First-principles data

The reaction O-[C5H13O2Si]* + MoCl5 → O-MoCl4* + [C5H13O2Si]Cl at a full inhibitor layer of trimethoxy(propyl)silane (bound by Si(nPr)(OMe)3 + H* → SiC5H13O2* + CH4O; 2.0 per nm²), less one molecule per cell, on OH-terminated a-WO3 (4.1 OH/nm²) as a model for tungsten native oxide (surface cell area 1.46 nm², p = 10 Pa) was studied in transition-state theory on r2SCAN+rVV10 (remark: not checked against measurements; an unconfirmed saddle; one patch of a glass that a learned potential made; the separated products may be too high; with estimated vibrations), where its base-10 logarithm of the per-site net rate in s⁻¹ at 250 °C, assuming no competing reactions equals -6.1, its base-10 logarithm of the per-site net rate in s⁻¹ at 400 °C, assuming no competing reactions equals -4.8 and its base-10 logarithm of the per-site net rate in s⁻¹ at 550 °C, assuming no competing reactions equals -4.0.
The reaction Ru(C6H6)(chd) → C12H13Ru* + H* (by C-H scission; Ru(C6H6)(chd) = (benzene)(1,3-cyclohexadiene)ruthenium) at a full inhibitor layer of aniline (bound by aniline → C6H6N* + ½ H2; 5.4 per nm²), less one molecule per cell, on clean Cu(111) (surface cell area 1.48 nm², p = 10 Pa) was studied in transition-state theory on optB88-vdW//r2SCAN+rVV10 (remark: not checked against measurements; a higher saddle may lie on the way; a surface atom is drawn up, over an unknown barrier; an unconfirmed saddle; assumes that the H is carried off; with estimated vibrations), where its base-10 logarithm of the per-site net rate in s⁻¹ at 150 °C, assuming no competing reactions equals -32.0, its base-10 logarithm of the per-site net rate in s⁻¹ at 250 °C, assuming no competing reactions equals -26.0 and its base-10 logarithm of the per-site net rate in s⁻¹ at 350 °C, assuming no competing reactions equals -21.9.
The reaction C9H13O3Si* + H2 → SiPh(OMe)3 + H* at a full inhibitor layer of trimethoxy(phenyl)silane (bound by SiPh(OMe)3 → SiC9H13O3* + ½ H2; 1.3 per nm²) on bare Mo(110) (1.54 nm² cell, gas at 10 Pa) was studied in transition-state theory on optB88-vdW//r2SCAN+rVV10 (remark: r2SCAN+rVV10 missed its lab check on layers' densities and losses; a barrierless path may exist), where its Arrhenius activation energy of the reaction from the adsorbed state at 250 °C equals 0.31 eV, its log10 of the first-order rate constant for reaction of the adsorbed species, in s⁻¹, at 250 °C equals 9.2, its log10 of the backward rate constant (s⁻¹) at 250 °C equals 4.7 and its base-10 logarithm of the reactive sticking coefficient, 250 °C equals -21.0.
The reaction Si(OH)(OtBu)3 → Si(OtBu)3* + OH* (Si(OH)(OtBu)3 = tris(tert-butoxy)(hydroxy)silane) at a full inhibitor layer of butanethiol (bound by BuSH → C4H9S* + ½ H2; 6.1 per nm²), less one molecule per cell, on clean W(110) (surface cell area 1.48 nm², p = 10 Pa) was studied in transition-state theory on rev-vdW-DF2//r2SCAN+rVV10 (remark: not checked against measurements; a surface atom is drawn up, over an unknown barrier; from a constrained structure, not a true saddle; its electronic state is in doubt; the reference layer relaxed to a lower form; with estimated vibrations), where its log10 of the first-order rate constant for reaction of the adsorbed species, in s⁻¹, at 250 °C equals -60.0.
Within transition-state theory on r2SCAN+rVV10, HfCl4 adsorbed on a full inhibitor layer of aniline (bound by aniline → C6H6N* + ½ H2; 3.4 per nm²), less one molecule per cell, on bare WC(0001) with an outermost W layer (surface cell area 0.88 nm², p = 10 Pa) (remark: not checked against measurements; the layer has a lower form; with estimated vibrations) is found to have a lg θeq for molecular adsorption at 250 °C, with no reactions considered of 0.0.
Within transition-state theory on r2SCAN+rVV10 (no better than guessing on published processes), the initial uptake of (cyclopentadienyl)tris(dimethylamido)hafnium with no inhibitor on bare Cu(111) versus 4H-SiC(0001), with one OH on each top Si atom (precursor partial pressure 10 Pa) (remark: this method missed its lab check on sticking probabilities; first steps on ideal surfaces, not a film's selectivity; this approach missed its lab check on selectivity; uptake on Cu(111) may be too high; uptake on hydroxylated SiC may be too high) is found to have a log₁₀(r(Cu(111))/r(hydroxylated SiC)), T = 150 °C of 1.4, a log₁₀(r(Cu(111))/r(hydroxylated SiC)), T = 250 °C of 2.5 and a log₁₀(r(Cu(111))/r(hydroxylated SiC)), T = 350 °C of 2.6.
Within rev-vdW-DF2//r2SCAN+rVV10, the reaction N-H* + MoO2Cl2 → N-MoO2Cl* + HCl at a full inhibitor layer of octylphosphonic acid (bound by OctPO3H2 + NH2* → PC8H18O3* + NH3; 4.3 per nm²), less one molecule per cell, on a-Si3N4 with 4.3 NH2/nm² and 4.3 NH/nm² (simulation cell cross-section 1.16 nm²) (remark: not checked against measurements; its edge-sharing tetrahedra may be unusually reactive; one patch of a glass that a learned potential made; the reference layer relaxed to a lower form; the slab has a lower form) is found to have an E(adsorbed products) − E(separated reactants) of 0.39 eV.
Within optB88-vdW//r2SCAN+rVV10, the reaction O-H* + MoF6 → O-MoF5* + HF at a full inhibitor layer of acetic acid (bound by AcOH + OH* → C2H3O2* + H2O; 5.4 per nm²) on amorphous Al2O3 with 7.2 OH per nm² (1.11 nm² cell) (remark: not checked against measurements; from a constrained structure, not a true saddle; its electronic state is in doubt; one patch of a glass that a learned potential made; the constraint may raise the top; the inhibitors move aside, over an unknown barrier; the reference layer relaxed to a lower form; the slab has a lower form; the true top may be higher) is found to have a ΔE‡ shift of the TS level by the inhibitor (inhibited − uninhibited, best site on each) of 2.84 eV.
The reaction O-H* + Si(nBu)(OH)3 → O-Si(nBu)(OH)2* + H2O (Si(nBu)(OH)3 = butyltrihydroxysilane) on methylated amorphous SiO2 (a model of SiOCH), with 2.8 Si-CH3 and 1.4 OH per nm² (1.45 nm² cell, gas at 10 Pa) was studied in transition-state theory on ωB97M-V//r2SCAN+rVV10 (remark: r2SCAN+rVV10 missed its lab check on sticking probabilities; one patch of a glass that a learned potential made; the slab may have a lower form), where its base-10 logarithm of the per-site net rate in s⁻¹ at 150 °C, assuming no competing reactions equals -7.9, its base-10 logarithm of the per-site net rate in s⁻¹ at 250 °C, assuming no competing reactions equals -7.2, its base-10 logarithm of the per-site net rate in s⁻¹ at 350 °C, assuming no competing reactions equals -6.7 and its base-10 logarithm of the per-site net rate in s⁻¹ at 450 °C, assuming no competing reactions equals -6.3.
Within r2SCAN+rVV10, the reaction O-H* + MoCl5 → O-MoCl4* + HCl at a full inhibitor layer of (dimethylamino)trimethylsilane (bound by SiMe3(NMe2) + H* → SiC3H9* + C2H7N; 2.7 per nm²) on amorphous MoO3 surface bearing 4.1 OH groups per square nanometer, a model of the native oxide on Mo metal (simulation cell cross-section 1.46 nm²) (remark: not checked against measurements; a product has no bond to the surface, and might desorb; a surface atom is drawn up, over an unknown barrier; an electron may have moved between the precursor and the surface; its electronic state is in doubt; may be too low, as electrons probably enter the slab's coarsely sampled conduction band; one patch of a glass that a learned potential made) is found to have a reaction energy from the separated reactants to the separated products of -0.68 eV.
The reaction O-H* + InMe3 → O-InMe2* + CH4 (InMe3 = trimethylindium) at a full inhibitor layer of butanethiol (bound by BuSH + OH* → C4H9S* + H2O; 3.3 per nm²), less one molecule per cell, on amorphous HfO2 with 6.7 OH per nm² (1.19 nm² cell, gas at 10 Pa) was studied in transition-state theory on optB88-vdW//r2SCAN+rVV10 (remark: not checked against measurements; one patch of a glass that a learned potential made; with estimated vibrations), where its base-10 logarithm of the per-site net rate in s⁻¹ at 150 °C, assuming no competing reactions equals 2.6, its base-10 logarithm of the per-site net rate in s⁻¹ at 250 °C, assuming no competing reactions equals 1.8 and its base-10 logarithm of the per-site net rate in s⁻¹ at 350 °C, assuming no competing reactions equals 1.2.
Within transition-state theory on r2SCAN+rVV10, the reaction Ru(tmm)(CO)3 → Ru(tmm)(CO)2* + CO (Ru(tmm)(CO)3 = tricarbonyl(trimethylenemethane)ruthenium) at a full inhibitor layer of aniline (bound by aniline + OH* → C6H6N* + H2O; 3.6 per nm²), less one molecule per cell, on Co native oxide surface model: wurtzite CoO(0001), 5.7 OH/nm², all bridging (surface cell area 1.40 nm², p = 10 Pa) (remark: not checked against measurements; from a constrained structure, not a true saddle; other bonds change too; with estimated vibrations) is found to have a base-10 logarithm of the per-site net rate in s⁻¹ at 150 °C, assuming no competing reactions of -10.1, a base-10 logarithm of the per-site net rate in s⁻¹ at 250 °C, assuming no competing reactions of -8.3 and a base-10 logarithm of the per-site net rate in s⁻¹ at 350 °C, assuming no competing reactions of -7.0.
The reaction [C4H9S]* + Ru(tmm)(CO)3 → [C4H9S]Ru(tmm)(CO)2* + CO (Ru(tmm)(CO)3 = tricarbonyl(trimethylenemethane)ruthenium) at a full inhibitor layer of butanethiol (bound by BuSH + OH* → C4H9S* + H2O; 5.8 per nm²) on hexagonal La2O3(0001) surface with a hydroxyl density of 10.0 OH/nm² (surface cell area 1.20 nm², p = 10 Pa) was studied in transition-state theory on optB88-vdW//r2SCAN+rVV10 (remark: not checked against measurements; from a constrained structure, not a true saddle; the slab has a lower form; the surface has many forms, and lower ones may exist; with estimated vibrations), where its log10 of the first-order rate constant for reaction of the adsorbed species, in s⁻¹, at 250 °C equals -48.2.
Within transition-state theory on r2SCAN+rVV10, the reaction [C6H5N]H* + Ru(EtCp)2 → [C6H5N]Ru(EtCp)* + EtCpH (Ru(EtCp)2 = bis(ethylcyclopentadienyl)ruthenium) at a full inhibitor layer of aniline (bound by aniline → C6H6N* + H*; 2.7 per nm²) on clean (010) surface of orthorhombic NiSi (Pnma, b < a and b < c) (surface cell area 1.13 nm², p = 10 Pa) (remark: not checked against measurements; from a constrained structure, not a true saddle; other bonds change too; the final products' energy is unknown; the slab has a lower form; with estimated vibrations) is found to have a base-10 logarithm of the per-site net rate in s⁻¹ at 150 °C, assuming no competing reactions of -35.6, a base-10 logarithm of the per-site net rate in s⁻¹ at 250 °C, assuming no competing reactions of -29.0 and a base-10 logarithm of the per-site net rate in s⁻¹ at 350 °C, assuming no competing reactions of -24.6.
Within transition-state theory on r2SCAN+rVV10 (no better than guessing on published processes), the initial uptake of bis(cyclopentadienyl)dimethylhafnium with no inhibitor on wurtzite CoO(0001) with 5.7 bridging OH per nm², modelling native cobalt oxide, versus amorphous SiO2 with 4.1 OH per nm² (precursor partial pressure 10 Pa) (remark: this method missed its lab check on sticking probabilities; first steps on ideal surfaces, not a film's selectivity; one patch of a glass that a learned potential made; the slab has a lower form; this approach missed its lab check on selectivity; uptake on oxidised Co is rough) is found to have a log₁₀ of the uptake selectivity ratio, oxidized Co over SiO2, at 150 °C of -3.0, a log₁₀ of the uptake selectivity ratio, oxidized Co over SiO2, at 250 °C of -3.6 and a log₁₀ of the uptake selectivity ratio, oxidized Co over SiO2, at 350 °C of -3.7.
Within transition-state theory on r2SCAN+rVV10, the reaction [C2H5O]* + Ru(EtCp)(dmpd) → dmpd* + [C2H5O]Ru(EtCp) (Ru(EtCp)(dmpd) = (2,4-dimethylpentadienyl)(ethylcyclopentadienyl)ruthenium) at a full inhibitor layer of ethanol (bound by EtOH → C2H5O* + ½ H2; 5.7 per nm²), less one molecule per cell, on clean Ru(0001) (surface cell area 1.57 nm², p = 10 Pa) (remark: not checked against measurements; from a constrained structure, not a true saddle; the separated products may be too high; with estimated vibrations) is found to have a base-10 logarithm of the per-site net rate in s⁻¹ at 150 °C, assuming no competing reactions of -31.4, a base-10 logarithm of the per-site net rate in s⁻¹ at 250 °C, assuming no competing reactions of -25.6 and a base-10 logarithm of the per-site net rate in s⁻¹ at 350 °C, assuming no competing reactions of -21.6.
Within rev-vdW-DF2//r2SCAN+rVV10, a full inhibitor layer of phenol (bound by phenol → C6H5O* + ½ H2) on pristine TiN(100) (inhibitor coverage 5.6 nm⁻² (molecules), 1.78 nm² cell) (remark: r2SCAN+rVV10 missed its lab check on layers' densities and losses; its electronic state is in doubt) is found to have a mean energy of reaction per molecule of -1.36 eV.
The reaction Ru(acac)2(CO)2 → Ru(acac)(CO)2* + acac* (Ru(acac)2(CO)2 = bis(acetylacetonato)dicarbonylruthenium) on hydroxylated (-111) surface of monoclinic ZrO2, with 4.5 bridging OH groups per nm² (simulation cell cross-section 1.33 nm²) was studied in r2SCAN+rVV10 (remark: not checked against measurements), where its reaction energy from the separated reactants to the adsorbed products, with the surface annealed equals -2.21 eV.
MoCl5 adsorbed on Ge(100)-2×1:H, with a single H on every dimer atom (simulation cell cross-section 1.28 nm²) was studied in transition-state theory on r2SCAN+rVV10 (remark: not checked against measurements; an electron probably moves on adsorption), where its Arrhenius activation energy Ea,des for desorption of the intact molecule, T = 250 °C equals 0.81 eV, its log10 of the desorption prefactor of the molecularly adsorbed species in s⁻¹ at 250 °C equals 16.9, its log10 k_des (k_des in s⁻¹) for desorption of the intact molecule at 150 °C equals 7.2, its log10 k_des (k_des in s⁻¹) for desorption of the intact molecule at 250 °C equals 9.1, its log10 k_des (k_des in s⁻¹) for desorption of the intact molecule at 350 °C equals 10.3 and its log10 k_des (k_des in s⁻¹) for desorption of the intact molecule at 450 °C equals 11.2.
Tetrakis(dimethylamido)hafnium adsorbed on GaN(0001) with 75% of the surface Ga atoms bearing OH and 25% bearing H2O (simulation cell cross-section 1.05 nm²) was studied in r2SCAN+rVV10 (remark: not checked against measurements; a lower, reacted state exists; the polar slab has an unscreened field; the slab has a lower form), where its adsorption energy of the intact molecule, negative when bound equals -1.10 eV.
Within transition-state theory on HSE06-D3(BJ)//r2SCAN+rVV10, the reaction O-H* + MoCl5 → O-MoCl4* + HCl at a full inhibitor layer of trimethoxy(propyl)silane (bound by Si(nPr)(OMe)3 + H* → SiC5H13O2* + CH4O; 1.6 per nm²), less one molecule per cell, on OH-terminated amorphous Ta2O5 (4.7 OH nm⁻²) (surface cell area 1.27 nm², p = 10 Pa) (remark: not checked against measurements; one patch of a glass that a learned potential made; the slab has a lower form; with estimated vibrations) is found to have an Arrhenius activation energy of the reaction from the adsorbed state at 400 °C of 0.51 eV, a log10 of the first-order rate constant for reaction of the adsorbed species, in s⁻¹, at 400 °C of 9.4, a log10 of the backward rate constant (s⁻¹) at 400 °C of 8.0 and a base-10 logarithm of the reactive sticking coefficient, 400 °C of 0.0.
Within rev-vdW-DF2//r2SCAN+rVV10, MoCl5 adsorbed on Si(100)-(2×1):NH2,H (one pair per dimer, NH2 confined to one side of the dimer row) (simulation cell cross-section 1.18 nm²) (remark: not checked against measurements; includes a rearrangement of the surface; the adsorbed molecule has a nearly broken bond) is found to have an adsorption energy of the intact molecule, negative when bound of -1.76 eV.
The reaction MoO2Cl2 → MoO2Cl* + Cl* at a full inhibitor layer of butylphosphonic acid (bound by BuPO3H2 → PC4H10O3* + ½ H2; 4.8 per nm²), less one molecule per cell, on clean Pt(111) (simulation cell cross-section 1.67 nm²) was studied in r2SCAN+rVV10 (remark: an unconfirmed saddle; the reference layer relaxed to a lower form), where its Bader charge of the reacting Pt atom at the transition state equals 0.09 e, its Bader charge of the reacting Mo atom at the transition state equals 2.56 e and its Bader charge of the reacting Cl atom at the transition state equals -0.55 e.
Within r2SCAN+rVV10, the reaction Si-H* + SiCl4 → Si-Cl* + SiHCl3 on 2×1 reconstruction of the Si0.5Ge0.5 (100) surface terminated with one hydrogen per dimerized atom (simulation cell cross-section 1.22 nm²) (remark: one random arrangement of the alloy) is found to have a dTS(Si–Cl) of the bond formed in the reaction of 2.36 Å, a dTS(Si–H) of the bond formed in the reaction of 1.59 Å, a dTS(Si–H) of the bond cleaved in the reaction of 1.83 Å and a TS imaginary frequency (lower bound) of 108 cm-1.